Calculated properties

bixbyite indium sesquioxide, Mg_In–Mo_In complex | PBE0 (remark: at or just beyond a band edge in HSE06) | transition level above valence band (+1/0) 3.13 eV | transition level below conduction band (+1/0) 0.17 eV
monoclinic zirconium oxide, F_O–Ti_Zr complex | r²SCAN | transition level above valence band (+1/0) 3.03 eV | transition level above valence band (0/-1) 3.99 eV
silver metasilicate (space group P2₁2₁2₁, no. 19), point defect V_Si | HSE06 | transition level above valence band (-2/-3) 1.53 eV | transition level below conduction band (-2/-3) 0.49 eV
Sr2Si2Se5 (space group P21/c), Si vacancy, site 4e at 0.49 0.02 0.69 | r2SCAN+rVV10 with HSE06 band edges (remark: further charges may be stable) | transition level above valence band (+2/0) 0.66 eV | transition level below conduction band (+2/0) 2.19 eV | transition level above valence band (0/-1) 1.65 eV | transition level below conduction band (0/-1) 1.20 eV | transition level above valence band (-1/-2) 1.74 eV | transition level below conduction band (-1/-2) 1.11 eV
zinc-blende gallium monoarsenide (space group F-43m, no. 216), point defect Ge_As | r2SCAN with HSE06 band edges | transition level above valence band (0/-1) 0.12 eV | transition level below conduction band (0/-1) 1.23 eV; vs experiment: GaAs (F-43m): defect level above the valence band 0.0404 eV (for Ge, acceptor, on As site), defect level above the valence band 0.04 eV (for Ge, acceptor, Ge on As site)
MgAs₂ (space group I4₁22, no. 98), point defect Sn_As | HSE06 | transition level above valence band (+3/+1) 0.26 eV | transition level below conduction band (+3/+1) 1.22 eV | transition level above valence band (+1/0) 0.52 eV | transition level below conduction band (+1/0) 0.97 eV | transition level above valence band (0/-1) 0.75 eV | transition level below conduction band (0/-1) 0.74 eV
Zn2SeS (space group P-4m2), F on S's site | r2SCAN with HSE06 band edges | transition level above valence band (+1/-1) 2.09 eV | transition level below conduction band (+1/-1) 0.67 eV
Al₂CaSr₅O₈F₂ (space group Fmm2, no. 42), point defect V_Al | r2SCAN with HSE06 band edges | transition level above valence band (+3/+2) 0.49 eV | transition level below conduction band (+3/+2) 5.50 eV | transition level above valence band (+2/+1) 1.10 eV | transition level below conduction band (+2/+1) 4.89 eV | transition level above valence band (+1/0) 1.16 eV | transition level below conduction band (+1/0) 4.84 eV
In₄Bi₃S₁₀ (space group P-1, no. 2), point defect Se_S, 2i position, fractional coordinates 0.37, 0.52, 0.9 | HSE06 | transition level above valence band (+2/0) 0.64 eV | transition level below conduction band (+2/0) 0.94 eV
AgCuInGaTe4 (space group I-4), Te vacancy | DD-RSH-CAM | transition level above valence band (+2/0) 0.12 eV | transition level below conduction band (+2/0) 1.28 eV | transition level above valence band (0/-1) 0.91 eV | transition level below conduction band (0/-1) 0.49 eV | transition level above valence band (-1/-2) 1.14 eV | transition level below conduction band (-1/-2) 0.26 eV
ordered Sr₀.₂Ca₀.₈O (space group C2/m, no. 12), point defect Li_Sr | r2SCAN with HSE06 band edges (remark: further charges may be stable) | transition level above valence band (0/-1) 0.91 eV | transition level below conduction band (0/-1) 4.25 eV
Rb2Li14Pb3O14 (space group Immm), F on O's site, site 8m at 0.29 0 0.25 | HSE06 (remark: further charges may be stable) | transition level above valence band (+1/0) 2.81 eV | transition level below conduction band (+1/0) 0.61 eV | transition level above valence band (0/-1) 2.93 eV | transition level below conduction band (0/-1) 0.50 eV